Relaxed structures from a DFT study of HCOOH adsorbed on Rh(211) precovered with 1.7 (EtCp) per nm²

They can include metastable forms and reference structures, such as a clean host or a free molecule. Learned potentials proposed many of the starting structures, and made any amorphous part.

A slab (C22H29O2Rh120), relaxed in rev-vdW-DF2 with the first 60 atoms held:
173
Lattice="13.4753 0 0 -2.6951 13.2031 0 0 0 25" pbc="T T F"
Rh 6.738 0 6
Rh -0.27 1.32 6
Rh 6.199 2.641 6
Rh -0.808 3.961 6
Rh 5.66 5.281 6
Rh -1.347 6.601 6
Rh 5.121 7.922 6
Rh -1.887 9.242 6
Rh 4.582 10.562 6
Rh -2.426 11.883 6
Rh 2.156 0.44 6.778
Rh 8.624 1.76 6.778
Rh 1.617 3.081 6.778
Rh 8.085 4.401 6.778
Rh 1.078 5.721 6.778
Rh 7.546 7.042 6.778
Rh 0.539 8.362 6.778
Rh 7.007 9.682 6.778
Rh 0 11.002 6.778
Rh 6.468 12.323 6.778
Rh 11.05 0.88 7.556
Rh 4.043 2.2 7.556
Rh 10.511 3.521 7.556
Rh 3.504 4.841 7.556
Rh 9.972 6.161 7.556
Rh 2.965 7.482 7.556
Rh 9.433 8.802 7.556
Rh 2.426 10.122 7.556
Rh 8.894 11.443 7.556
Rh 1.887 12.763 7.556
Rh 0 0 8.334
Rh 6.468 1.32 8.334
Rh -0.539 2.641 8.334
Rh 5.929 3.961 8.334
Rh -1.078 5.281 8.334
Rh 5.39 6.601 8.334
Rh -1.617 7.922 8.334
Rh 4.851 9.242 8.334
Rh -2.156 10.562 8.334
Rh 4.312 11.883 8.334
Rh 8.894 0.44 9.112
Rh 1.887 1.76 9.112
Rh 8.355 3.081 9.112
Rh 1.347 4.401 9.112
Rh 7.816 5.721 9.112
Rh 0.808 7.042 9.112
Rh 7.277 8.362 9.112
Rh 0.27 9.682 9.112
Rh 6.738 11.002 9.112
Rh -0.269 12.323 9.112
Rh 4.312 0.88 9.89
Rh 10.78 2.2 9.89
Rh 3.773 3.521 9.89
Rh 10.241 4.841 9.89
Rh 3.234 6.161 9.89
Rh 9.702 7.482 9.89
Rh 2.695 8.802 9.89
Rh 9.163 10.122 9.89
Rh 2.156 11.443 9.89
Rh 8.624 12.763 9.89
Rh 13.19 1.317 10.648
Rh 6.18 2.641 10.662
Rh 12.649 3.967 10.659
Rh 5.644 5.282 10.659
Rh 12.116 6.602 10.659
Rh 5.112 7.918 10.66
Rh 11.573 9.237 10.667
Rh 4.562 10.559 10.661
Rh 11.031 11.874 10.652
Rh 4.025 13.199 10.66
Rh 2.133 0.42 11.416
Rh 8.604 1.769 11.397
Rh 1.589 3.078 11.398
Rh 8.058 4.406 11.419
Rh 1.062 5.74 11.421
Rh 7.531 7.027 11.417
Rh 0.525 8.351 11.425
Rh 6.987 9.674 11.401
Rh -0.023 10.998 11.425
Rh 6.451 12.32 11.387
Rh 11.052 0.89 12.182
Rh 4.048 2.191 12.19
Rh 10.513 3.543 12.206
Rh 3.501 4.853 12.197
Rh 9.971 6.162 12.19
Rh 2.966 7.486 12.185
Rh 9.439 8.784 12.203
Rh 2.425 10.129 12.212
Rh 8.893 11.447 12.212
Rh 1.887 12.758 12.185
Rh 6.472 1.31 13.032
Rh 12.92 2.643 13.012
Rh 5.92 3.965 13.03
Rh 12.39 5.287 13.021
Rh 5.383 6.613 13.036
Rh 11.852 7.912 13.028
Rh 4.848 9.252 13.024
Rh 11.317 10.562 13.032
Rh 4.317 11.885 13.044
Rh 10.774 13.2 13.006
Rh 8.864 0.423 13.695
Rh 1.85 1.779 13.675
Rh 8.32 3.051 13.687
Rh 1.319 4.367 13.67
Rh 7.241 8.389 13.68
Rh 0.242 9.675 13.67
Rh 6.732 11.019 13.7
Rh 7.75 5.713 13.819
Rh -0.341 12.332 13.833
Rh 0.758 7.02 13.887
Rh 4.239 0.886 14.448
Rh 10.715 2.137 14.449
Rh 3.725 3.512 14.401
Rh 2.699 8.787 14.44
Rh 9.115 10.116 14.42
Rh 10.163 4.819 14.469
Rh 3.19 6.116 14.482
Rh 9.623 7.473 14.481
Rh 2.076 11.439 14.467
Rh 8.596 12.749 14.473
H -0.021 2.332 15.763
C 7.864 5.745 15.97
C 0.717 6.269 15.971
C 0.687 7.701 16.01
C -0.205 12.465 15.993
H -0.151 5.617 16.081
H 5.451 8.189 16.076
H -0.218 8.297 16.137
O 12.041 0.338 16.18
C 11.723 1.619 16.235
H 6.822 5.54 16.244
H 10.761 9.616 16.248
C 3.142 0.563 16.276
H 4.979 3.176 16.322
C 8.925 4.752 16.253
C 2.09 5.843 16.312
C 8.473 7.063 16.269
C 2.035 8.199 16.348
C 0.832 11.447 16.259
H -1.25 12.298 16.283
O 12.759 2.518 16.444
H 8.702 3.72 16.532
C 2.075 12.106 16.547
C 4.535 0.355 16.575
H 2.568 1.443 16.573
C 10.138 5.447 16.573
C 9.858 6.891 16.617
C 2.889 7.018 16.552
H 7.872 7.926 16.556
H 0.574 10.433 16.559
H 6.478 1.202 16.815
H 2.299 4.865 16.753
H 10.874 1.885 16.905
H 2.166 9.084 16.98
H 2.938 11.651 17.039
H 11.005 5.003 17.068
C 5.069 8.228 17.111
H 4.55 9.192 17.226
C 5.483 1.285 17.289
C 5.058 2.748 17.349
H 4.681 6.096 17.262
H 11.75 7.558 17.334
C 10.471 9.31 17.274
C 4.139 7.048 17.39
H 9.419 9.599 17.432
C 10.687 7.812 17.474
H 4.086 2.874 17.849
H 5.921 8.223 17.808
H 5.8 3.352 17.892
H 11.079 9.897 17.98
H 5.609 0.904 18.322
H 3.822 7.08 18.452
H 10.463 7.555 18.529

A slab (C22H29O2Rh120), relaxed in rev-vdW-DF2 with the first 60 atoms held:
173
Lattice="13.4753 0 0 -2.6951 13.2031 0 0 0 25" pbc="T T F"
Rh 6.738 0 6
Rh -0.27 1.32 6
Rh 6.199 2.641 6
Rh -0.808 3.961 6
Rh 5.66 5.281 6
Rh -1.347 6.601 6
Rh 5.121 7.922 6
Rh -1.887 9.242 6
Rh 4.582 10.562 6
Rh -2.426 11.883 6
Rh 2.156 0.44 6.778
Rh 8.624 1.76 6.778
Rh 1.617 3.081 6.778
Rh 8.085 4.401 6.778
Rh 1.078 5.721 6.778
Rh 7.546 7.042 6.778
Rh 0.539 8.362 6.778
Rh 7.007 9.682 6.778
Rh 0 11.002 6.778
Rh 6.468 12.323 6.778
Rh 11.05 0.88 7.556
Rh 4.043 2.2 7.556
Rh 10.511 3.521 7.556
Rh 3.504 4.841 7.556
Rh 9.972 6.161 7.556
Rh 2.965 7.482 7.556
Rh 9.433 8.802 7.556
Rh 2.426 10.122 7.556
Rh 8.894 11.443 7.556
Rh 1.887 12.763 7.556
Rh 0 0 8.334
Rh 6.468 1.32 8.334
Rh -0.539 2.641 8.334
Rh 5.929 3.961 8.334
Rh -1.078 5.281 8.334
Rh 5.39 6.601 8.334
Rh -1.617 7.922 8.334
Rh 4.851 9.242 8.334
Rh -2.156 10.562 8.334
Rh 4.312 11.883 8.334
Rh 8.894 0.44 9.112
Rh 1.887 1.76 9.112
Rh 8.355 3.081 9.112
Rh 1.347 4.401 9.112
Rh 7.816 5.721 9.112
Rh 0.808 7.042 9.112
Rh 7.277 8.362 9.112
Rh 0.27 9.682 9.112
Rh 6.738 11.002 9.112
Rh -0.269 12.323 9.112
Rh 4.312 0.88 9.89
Rh 10.78 2.2 9.89
Rh 3.773 3.521 9.89
Rh 10.241 4.841 9.89
Rh 3.234 6.161 9.89
Rh 9.702 7.482 9.89
Rh 2.695 8.802 9.89
Rh 9.163 10.122 9.89
Rh 2.156 11.443 9.89
Rh 8.624 12.763 9.89
Rh 13.191 1.316 10.653
Rh 6.18 2.637 10.659
Rh 12.648 3.954 10.655
Rh 5.64 5.281 10.661
Rh 12.108 6.606 10.661
Rh 5.105 7.921 10.659
Rh 11.578 9.241 10.661
Rh 4.571 10.556 10.66
Rh 11.035 11.879 10.67
Rh 4.023 13.2 10.659
Rh 2.133 0.437 11.425
Rh 8.605 1.758 11.386
Rh 1.594 3.061 11.413
Rh 8.062 4.409 11.394
Rh 1.046 5.717 11.401
Rh 7.521 7.046 11.419
Rh 0.523 8.382 11.419
Rh 6.993 9.666 11.416
Rh -0.014 10.993 11.425
Rh 6.446 12.307 11.395
Rh 11.047 0.873 12.18
Rh 4.042 2.196 12.185
Rh 10.499 3.544 12.194
Rh 3.507 4.833 12.19
Rh 9.969 6.169 12.225
Rh 2.963 7.496 12.198
Rh 9.435 8.797 12.191
Rh 2.427 10.126 12.185
Rh 8.902 11.421 12.201
Rh 1.886 12.773 12.213
Rh 13.468 0.002 13.034
Rh 6.469 1.327 13.04
Rh 12.924 2.639 13.035
Rh 5.931 3.953 13.034
Rh 12.383 5.282 13.035
Rh 5.39 6.605 13.034
Rh -1.619 7.928 13.022
Rh 4.845 9.252 13.036
Rh 11.313 10.551 13.028
Rh 4.307 11.891 13.025
Rh 8.868 0.445 13.69
Rh 8.334 3.066 13.691
Rh 1.313 4.416 13.671
Rh 7.793 5.686 13.682
Rh 0.786 7.011 13.668
Rh 6.708 11.032 13.68
Rh -0.298 12.317 13.669
Rh 1.814 1.767 13.831
Rh 7.215 8.355 13.819
Rh 0.219 9.663 13.887
Rh 10.714 2.168 14.403
Rh 3.699 3.527 14.449
Rh 3.19 6.154 14.399
Rh 2.162 11.429 14.438
Rh 8.566 12.789 14.413
Rh 4.233 0.879 14.469
Rh 10.231 4.802 14.46
Rh 9.632 7.466 14.471
Rh 2.649 8.758 14.485
Rh 9.086 10.123 14.479
H -0.827 5.247 15.453
C 1.955 1.893 15.99
C 7.328 8.391 15.97
C 0.169 8.933 15.969
C 0.154 10.365 16.011
H -0.71 8.296 16.078
H 4.909 10.816 16.076
H -0.746 10.97 16.133
H 6.287 8.179 16.243
C 3.002 0.886 16.261
H 0.914 1.708 16.281
C 2.591 3.203 16.272
H 4.389 5.839 16.339
C 8.395 7.405 16.253
C 1.536 8.491 16.312
C 7.927 9.714 16.264
H 10.192 12.289 16.263
C 1.505 10.848 16.35
C 4.237 1.56 16.548
O -0.697 5.257 16.473
H 8.19 6.369 16.531
H 7.321 10.576 16.545
C 3.987 3.01 16.575
H 2.007 4.08 16.554
O 10.543 4.83 16.591
C 9.603 8.113 16.567
C 9.314 9.555 16.608
C 2.347 9.658 16.553
H 0.058 13.075 16.569
H 1.736 7.508 16.746
H 5.915 3.886 16.825
H 5.107 1.115 17.039
H 1.647 11.733 16.98
C 11.652 5.023 17.101
H 10.466 7.687 17.084
C 4.533 10.852 17.112
H 4.022 11.82 17.235
C 4.918 3.949 17.297
H 4.133 8.722 17.258
H 11.204 10.235 17.32
C 9.909 11.972 17.287
C 4.47 5.405 17.363
C 3.597 9.677 17.39
C 10.139 10.474 17.471
H 8.855 12.248 17.451
H 5.389 10.838 17.804
H 3.492 5.512 17.859
H 5.2 6.018 17.913
H 10.518 12.554 17.996
H 11.771 5.012 18.197
H 5.048 3.565 18.328
H 3.283 9.707 18.454
H 9.926 10.204 18.526

A slab (C22H29O2Rh120), relaxed in rev-vdW-DF2 with the first 60 atoms held:
173
Lattice="13.4753 0 0 -2.6951 13.2031 0 0 0 25" pbc="T T F"
Rh 6.738 0 6
Rh -0.27 1.32 6
Rh 6.199 2.641 6
Rh -0.808 3.961 6
Rh 5.66 5.281 6
Rh -1.347 6.601 6
Rh 5.121 7.922 6
Rh -1.887 9.242 6
Rh 4.582 10.562 6
Rh -2.426 11.883 6
Rh 2.156 0.44 6.778
Rh 8.624 1.76 6.778
Rh 1.617 3.081 6.778
Rh 8.085 4.401 6.778
Rh 1.078 5.721 6.778
Rh 7.546 7.042 6.778
Rh 0.539 8.362 6.778
Rh 7.007 9.682 6.778
Rh 0 11.002 6.778
Rh 6.468 12.323 6.778
Rh 11.05 0.88 7.556
Rh 4.043 2.2 7.556
Rh 10.511 3.521 7.556
Rh 3.504 4.841 7.556
Rh 9.972 6.161 7.556
Rh 2.965 7.482 7.556
Rh 9.433 8.802 7.556
Rh 2.426 10.122 7.556
Rh 8.894 11.443 7.556
Rh 1.887 12.763 7.556
Rh 0 0 8.334
Rh 6.468 1.32 8.334
Rh -0.539 2.641 8.334
Rh 5.929 3.961 8.334
Rh -1.078 5.281 8.334
Rh 5.39 6.601 8.334
Rh -1.617 7.922 8.334
Rh 4.851 9.242 8.334
Rh -2.156 10.562 8.334
Rh 4.312 11.883 8.334
Rh 8.894 0.44 9.112
Rh 1.887 1.76 9.112
Rh 8.355 3.081 9.112
Rh 1.347 4.401 9.112
Rh 7.816 5.721 9.112
Rh 0.808 7.042 9.112
Rh 7.277 8.362 9.112
Rh 0.27 9.682 9.112
Rh 6.738 11.002 9.112
Rh -0.269 12.323 9.112
Rh 4.312 0.88 9.89
Rh 10.78 2.2 9.89
Rh 3.773 3.521 9.89
Rh 10.241 4.841 9.89
Rh 3.234 6.161 9.89
Rh 9.702 7.482 9.89
Rh 2.695 8.802 9.89
Rh 9.163 10.122 9.89
Rh 2.156 11.443 9.89
Rh 8.624 12.763 9.89
Rh 13.19 1.315 10.653
Rh 6.181 2.636 10.658
Rh 12.647 3.957 10.656
Rh 5.64 5.281 10.66
Rh 12.11 6.605 10.662
Rh 5.104 7.921 10.66
Rh 11.578 9.241 10.662
Rh 4.572 10.557 10.659
Rh 11.035 11.878 10.669
Rh 4.024 13.2 10.66
Rh 2.134 0.436 11.425
Rh 8.606 1.755 11.387
Rh 1.594 3.061 11.416
Rh 8.063 4.405 11.393
Rh 1.047 5.717 11.4
Rh 7.517 7.049 11.416
Rh 0.523 8.381 11.42
Rh 6.992 9.667 11.416
Rh -0.012 10.992 11.425
Rh 6.448 12.311 11.399
Rh 11.045 0.881 12.202
Rh 4.042 2.195 12.184
Rh 10.505 3.514 12.196
Rh 3.509 4.831 12.191
Rh 9.968 6.179 12.197
Rh 2.96 7.494 12.196
Rh 9.433 8.802 12.191
Rh 2.43 10.127 12.185
Rh 8.9 11.428 12.204
Rh 1.886 12.769 12.21
Rh -0.001 0.002 13.033
Rh 6.471 1.325 13.043
Rh 12.932 2.64 13.022
Rh 5.932 3.951 13.029
Rh 12.378 5.281 13.041
Rh 5.384 6.606 13.032
Rh 11.852 7.927 13.024
Rh 4.846 9.252 13.036
Rh 11.314 10.553 13.029
Rh 4.312 11.894 13.026
Rh 8.872 0.45 13.695
Rh 8.336 3.068 13.693
Rh 1.313 4.418 13.674
Rh 7.786 5.688 13.675
Rh 0.78 7.006 13.669
Rh 6.707 11.029 13.681
Rh -0.296 12.317 13.67
Rh 1.819 1.765 13.843
Rh 7.219 8.353 13.816
Rh 0.221 9.662 13.887
Rh 3.703 3.526 14.449
Rh 10.17 4.819 14.397
Rh 3.188 6.153 14.399
Rh 2.165 11.427 14.438
Rh 8.569 12.767 14.408
Rh 4.243 0.875 14.464
Rh 10.77 2.205 14.469
Rh 9.63 7.443 14.481
Rh 2.651 8.755 14.482
Rh 9.089 10.116 14.481
H 12.424 4.083 15.538
C 1.99 1.877 16.002
C 7.319 8.39 15.966
C 0.178 8.919 15.97
C 0.161 10.351 16.012
H -0.699 8.279 16.076
H 4.909 10.826 16.084
H -0.739 10.956 16.138
H 6.276 8.184 16.235
C 3.041 0.874 16.267
H 0.956 1.679 16.308
C 2.623 3.19 16.283
H 4.424 5.829 16.327
C 8.379 7.398 16.258
C 1.547 8.48 16.31
C 7.925 9.709 16.263
H 10.153 12.281 16.269
C 1.513 10.836 16.35
C 4.276 1.55 16.543
O -0.8 4.012 16.525
H 8.157 6.367 16.538
H 7.323 10.574 16.542
O 11.264 2.219 16.567
C 4.022 3 16.571
H 2.038 4.065 16.573
C 9.591 8.096 16.576
C 9.31 9.541 16.613
C 2.356 9.647 16.552
H 0.1 13.063 16.578
H 1.749 7.497 16.743
H 5.955 3.873 16.791
H 5.153 1.108 17.023
H 1.654 11.719 16.982
C 12.058 3.004 17.096
H 10.45 7.658 17.091
C 4.537 10.848 17.123
C 4.966 3.939 17.279
H 4.147 8.715 17.252
H 11.203 10.227 17.311
H 4.021 11.811 17.258
C 9.896 11.958 17.299
C 4.521 5.397 17.35
C 3.606 9.666 17.39
C 10.138 10.46 17.472
H 8.845 12.229 17.489
H 5.395 10.829 17.811
H 3.553 5.507 17.862
H 5.263 6.009 17.887
H 10.518 12.54 17.997
H 12.315 2.903 18.163
H 5.111 3.556 18.308
H 3.29 9.688 18.454
H 9.936 10.184 18.528

A slab (C22H29O2Rh120), relaxed in rev-vdW-DF2 with the first 60 atoms held:
173
Lattice="13.4753 0 0 -2.6951 13.2031 0 0 0 25" pbc="T T F"
Rh 6.738 0 6
Rh -0.27 1.32 6
Rh 6.199 2.641 6
Rh -0.808 3.961 6
Rh 5.66 5.281 6
Rh -1.347 6.601 6
Rh 5.121 7.922 6
Rh -1.887 9.242 6
Rh 4.582 10.562 6
Rh -2.426 11.883 6
Rh 2.156 0.44 6.778
Rh 8.624 1.76 6.778
Rh 1.617 3.081 6.778
Rh 8.085 4.401 6.778
Rh 1.078 5.721 6.778
Rh 7.546 7.042 6.778
Rh 0.539 8.362 6.778
Rh 7.007 9.682 6.778
Rh 0 11.002 6.778
Rh 6.468 12.323 6.778
Rh 11.05 0.88 7.556
Rh 4.043 2.2 7.556
Rh 10.511 3.521 7.556
Rh 3.504 4.841 7.556
Rh 9.972 6.161 7.556
Rh 2.965 7.482 7.556
Rh 9.433 8.802 7.556
Rh 2.426 10.122 7.556
Rh 8.894 11.443 7.556
Rh 1.887 12.763 7.556
Rh 0 0 8.334
Rh 6.468 1.32 8.334
Rh -0.539 2.641 8.334
Rh 5.929 3.961 8.334
Rh -1.078 5.281 8.334
Rh 5.39 6.601 8.334
Rh -1.617 7.922 8.334
Rh 4.851 9.242 8.334
Rh -2.156 10.562 8.334
Rh 4.312 11.883 8.334
Rh 8.894 0.44 9.112
Rh 1.887 1.76 9.112
Rh 8.355 3.081 9.112
Rh 1.347 4.401 9.112
Rh 7.816 5.721 9.112
Rh 0.808 7.042 9.112
Rh 7.277 8.362 9.112
Rh 0.27 9.682 9.112
Rh 6.738 11.002 9.112
Rh -0.269 12.323 9.112
Rh 4.312 0.88 9.89
Rh 10.78 2.2 9.89
Rh 3.773 3.521 9.89
Rh 10.241 4.841 9.89
Rh 3.234 6.161 9.89
Rh 9.702 7.482 9.89
Rh 2.695 8.802 9.89
Rh 9.163 10.122 9.89
Rh 2.156 11.443 9.89
Rh 8.624 12.763 9.89
Rh 6.716 0.006 10.66
Rh 13.191 1.319 10.659
Rh 6.186 2.638 10.663
Rh 12.658 3.955 10.657
Rh 5.642 5.276 10.669
Rh 12.109 6.597 10.659
Rh 5.103 7.915 10.653
Rh 11.571 9.237 10.658
Rh 4.568 10.559 10.652
Rh 11.031 11.884 10.658
Rh 2.133 0.446 11.415
Rh 8.606 1.778 11.421
Rh 1.605 3.067 11.415
Rh 8.071 4.389 11.425
Rh 1.061 5.709 11.396
Rh 7.522 7.036 11.424
Rh 0.523 8.357 11.39
Rh 6.989 9.662 11.412
Rh -0.021 11.008 11.393
Rh 6.437 12.319 11.402
Rh 11.047 0.892 12.197
Rh 4.045 2.193 12.196
Rh 10.515 3.525 12.184
Rh 3.512 4.827 12.207
Rh 9.969 6.167 12.209
Rh 2.958 7.498 12.232
Rh 9.432 8.795 12.182
Rh 2.428 10.139 12.178
Rh 8.9 11.435 12.188
Rh 1.887 12.759 12.236
Rh 13.471 0.004 13.032
Rh 6.464 1.326 13.024
Rh 12.93 2.647 13.033
Rh 5.923 3.95 13.028
Rh 12.392 5.285 13.021
Rh 5.388 6.6 13.035
Rh -1.615 7.923 13.042
Rh 4.849 9.238 13.004
Rh 11.317 10.554 13.025
Rh 4.299 11.886 13.032
Rh 8.87 0.405 13.672
Rh 1.317 4.427 13.681
Rh 7.789 5.713 13.67
Rh 0.772 7.033 13.697
Rh 0.229 9.665 13.679
Rh 6.707 11.018 13.669
Rh -0.307 12.29 13.674
Rh 1.823 1.751 13.815
Rh 7.213 8.364 13.834
Rh 8.307 3.06 13.887
Rh 10.249 4.825 14.439
Rh 3.179 6.163 14.424
Rh 9.094 10.126 14.445
Rh 2.092 11.446 14.446
Rh 8.582 12.753 14.401
Rh 4.237 0.851 14.48
Rh 10.737 2.155 14.483
Rh 3.694 3.511 14.482
Rh 9.636 7.478 14.462
Rh 2.679 8.766 14.478
H 4.575 10.91 15.513
C 1.927 1.778 15.965
C 8.26 2.321 15.969
C 8.245 3.753 16.012
C 7.379 8.476 15.996
H 7.381 1.683 16.076
H -0.481 4.221 16.09
H 7.347 4.359 16.137
H 0.885 1.567 16.235
O 2.298 10.083 16.15
C 2.993 0.794 16.261
C 9.628 1.879 16.31
C 2.524 3.102 16.262
H 4.684 5.703 16.288
C 8.432 7.476 16.265
H 6.34 8.292 16.287
C 3.488 9.533 16.32
C 8.005 9.789 16.276
O 4.622 10.274 16.284
H 9.798 12.438 16.322
C 9.598 4.235 16.351
H 1.915 3.963 16.537
C 9.665 8.158 16.542
H 0.088 12.964 16.541
C 4.199 1.501 16.582
C 3.909 2.944 16.617
C 10.439 3.045 16.553
H 8.19 6.462 16.578
C 9.404 9.607 16.569
H 7.411 10.656 16.567
H 9.828 0.896 16.743
H 11.331 10.49 16.806
H 9.741 5.118 16.983
H 10.543 7.72 17.023
H 5.06 1.067 17.096
C -0.857 4.244 17.128
H 3.561 8.733 17.071
H 12.229 2.111 17.254
H 5.795 3.665 17.299
H 12.103 5.207 17.263
C 4.449 5.365 17.32
C 10.336 10.552 17.283
C 9.883 12.007 17.348
C 11.688 3.062 17.393
C 4.727 3.872 17.476
H 3.395 5.607 17.527
H -0.001 4.225 17.819
H 8.907 12.113 17.846
H 10.613 12.623 17.893
H 5.069 5.956 18.012
H 10.473 10.172 18.315
H 11.371 3.082 18.456
H 4.545 3.582 18.53
